Calculated properties

According to r²SCAN+rVV10 with dielectric-dependent hybrid r²SCAN band edges, cubic ZnSe(110) grown on tetragonal CuAlSe2(110) has a barrier height for holes going from the film to the substrate of -0.69 eV.
According to r²SCAN with HSE06 band edges, RhGa in contact with AlGaSb2(001) (remark: this method failed its lab check) has an n-type SBH of 0.53 eV and a p-type SBH of 0.31 eV.
At the r²SCAN+rVV10 level, rhombohedral YOF(0001) on a monoclinic Y2Si2O7(110) substrate shows a separation work of 1.27 J m-2, a shortest nearest-neighbor distance across the interface of 2.23 Å and an interfacial dipole energy of 0.18 eV.
At the DFT-r2SCAN level, HfSiO4 covered by crystalline Ti3Ru, with 7 interfacial O atoms per nm² (remark: a learned potential made the glass; this method failed its lab check) shows an effective work function of 4.031 eV.
According to r²SCAN+rVV10, cubic YP(100) on a tetragonal AlInP2(001) [zincblende (100)] substrate (remark: this method failed a lab check: work of separation) has a separation work of 1.25 J m-2.
At the r²SCAN+rVV10 level, P42/mnm RuO2(101) on I4/m Nb5Se4(110) shows a separation work of 1.75 J m-2, a shortest nearest-neighbor distance across the interface of 1.94 Å and a ΔΦ (film relative to the substrate) of 1.62 eV.
According to r²SCAN+rVV10, P-6m2 WC(10-10) on Fm-3m PbSe(100) has a shortest nearest-neighbor distance across the interface of 1.97 Å and an interfacial dipole energy of 1.10 eV.
At the r²SCAN+rVV10 level, the PtSeS/W0.25Mo0.75S2 vdW heterojunction shows an interlayer binding energy of 16.02 meV Å⁻², an interlayer spacing of 3.358 Å and an interface dipole potential step of 0.032 eV.
At the r²SCAN+rVV10 with HSE06 band edges level, Fm-3m SrTe(100) on R-3m YOF(0001) shows a barrier height for holes going from the film to the substrate of 3.29 eV and a barrier height for electrons going from the substrate to the film of -1.17 eV.
According to DFT-r2SCAN, crystalline HfTl on amorphous Al2O3 with 2 O/nm² between them (remark: a learned potential made the glass) has a vacuum work function of the separated metal slab of 4.182 eV and an unrelaxed W_ad of 2.752 J m-2.
At the r²SCAN with HSE06 band edges level, Y5Si3 in contact with Si(001), with interfacial As (remark: this method failed its lab check) shows an n-type SBH of 0.17 eV and a p-type SBH of 0.95 eV.
According to r²SCAN+rVV10, trigonal La2O3(0001) on a hexagonal Co(0001) substrate (remark: this method missed its lab check) has an out-of-plane static permittivity of the film's bulk crystal of 24.9 and a bulk ε_∞ of the film material along the surface normal of 4.42.
According to r²SCAN+rVV10, Pnma CoB(001) on I41/amd LuVO4(110) has a shortest nearest-neighbor distance across the interface of 1.43 Å and an interfacial dipole energy of -0.08 eV.
At the r²SCAN+rVV10 level, δ-Ni2Si(100) on a tetragonal Ca2ZnN2(001) substrate shows a shortest nearest-neighbor distance across the interface of 1.83 Å and an interfacial dipole energy of 3.62 eV.
According to r²SCAN+rVV10, hexagonal WS2(0001) on a tetragonal Si3Ge(112) [diamond structure (110)] substrate has a separation work of 0.27 J m-2, a shortest nearest-neighbor distance across the interface of 3.19 Å and an interfacial dipole energy of 0.03 eV.
According to HSE06+SOC, the ZnTe0.6875S0.3125/MgS heterojunction, coherently strained to (001)-oriented ZnSe has a barrier height for electrons going from the first layer to the second layer of 0.271 eV, a barrier height for holes going from the first layer to the second layer of 2.594 eV, a calculated E_g(first layer) of 1.674 eV and a calculated E_g(second layer) of 4.539 eV.
At the r²SCAN+rVV10 with HSE06 band edges level, hexagonal CdS(10-10) grown on orthorhombic AlInN2(110) [wurtzite (10-10)] shows a barrier height for holes going from the film to the substrate of 0.47 eV and a barrier height for electrons going from the substrate to the film of 0.14 eV.
According to r²SCAN+rVV10, the HfSeS/MoTeSe vdW heterojunction has an interlayer binding energy of 15.44 meV Å⁻², an interlayer spacing of 3.424 Å and an interface dipole potential step of 0.022 eV.
At the a dielectric-dependent hybrid+SOC level, the β-Al0.25In0.25Ga1.5O3/β-AlGa0.75In0.25O3 heterojunction, coherently strained to (001)-oriented β-Ga2O3 shows a barrier height for electrons going from the first layer to the second layer of 0.536 eV, a calculated E_g(first layer) of 5.036 eV and a calculated E_g(second layer) of 5.706 eV.
At the r²SCAN with HSE06's opening level, amorphous SiO2/largely crystalline HfO2 with a layer of Ra oxide at 3.6×10¹⁴ cations/cm² (remark: a learned potential made the glass; this method failed its lab check) shows a calculated E_g(slab) of 4.683 eV.
According to HSE06+SOC, the Ge0.40625Si0.59375/Ge heterojunction, coherently strained to (001)-oriented Ge has a barrier height for electrons going from the first layer to the second layer of 0.432 eV, a barrier height for holes going from the first layer to the second layer of -0.330 eV, a calculated E_g(first layer) of 0.614 eV and a calculated E_g(second layer) of 0.716 eV.
According to r²SCAN+rVV10, tetragonal Mo3B2(110) on a cubic La(110) substrate has a separation work of 3.67 J m-2, a shortest nearest-neighbor distance across the interface of 2.52 Å and a ΔΦ (film relative to the substrate) of 2.19 eV.
At the r²SCAN+rVV10 with HSE06 band edges level, orthorhombic Y3TaO7(100) grown on orthorhombic Y3GaO6(110) shows a barrier height for holes going from the film to the substrate of 0.72 eV and a barrier height for electrons going from the substrate to the film of 0.35 eV.
At the r²SCAN+rVV10 level, La(001) in contact with ZrN(001) shows an ideal work of separation (W_sep) of 1.82 J m-2, a work of adhesion (capped at twice the metal surface energy) of 1.68 J m-2, a Young contact angle θ_Y of 0 deg and an interfacial separation of 2.65 Å.
According to r²SCAN+rVV10 with HSE06 band edges, monolayer GeSe in contact with TiC(100) (remark: the sheet didn't stay whole; this method failed a lab check: a barrier's change between two contacts, against spectra) has an n-type SBH of 1.536 eV and a p-type SBH of 0.335 eV.
According to r²SCAN+rVV10, orthorhombic TiGe2(010) on an orthorhombic Si2CN4(100) substrate (remark: this method failed a lab check: work of separation) has a separation work of 1.03 J m-2.
At the r²SCAN+rVV10 level, orthorhombic MgB7(011) on a tetragonal YPO4(100) substrate shows a separation work of 1.20 J m-2, a shortest nearest-neighbor distance across the interface of 1.56 Å and an interfacial dipole energy of 0.88 eV.
According to r²SCAN with HSE06 band edges, Sc3RuC4 in contact with GaN(10-10) (remark: this method failed its lab check) has an n-type SBH of 1.08 eV and a p-type SBH of 2.08 eV.
At the r²SCAN with HSE06 band edges level, Hf2Cu in contact with InP(110) (remark: this method failed its lab check) shows an n-type SBH of 0.22 eV and a p-type SBH of 1.12 eV.
According to dielectric-dependent PBE0, the monolayer MoSe2/Ge0.4Si0.6O2 interface (remark: a learned potential made the glass; this method failed its lab check) has a calculated band-gap energy of the gate insulator of 8.542 eV.
According to HSE06+SOC, the Ga0.5625In0.4375As/In0.5625Ga0.4375As0.125P0.875 heterojunction, coherently strained to (001)-oriented InP has a barrier height for electrons going from the first layer to the second layer of 0.414 eV, a barrier height for holes going from the first layer to the second layer of 0.228 eV, a calculated E_g(first layer) of 0.627 eV and a calculated E_g(second layer) of 1.270 eV.
At the r²SCAN+rVV10 level, TiAl(101) in contact with LiGaO2(010) (remark: this method failed its lab check) shows an ideal work of separation (W_sep) of 2.11 J m-2, a work of adhesion (capped at twice the metal surface energy) of 2.11 J m-2 and a Young contact angle θ_Y of 88 deg.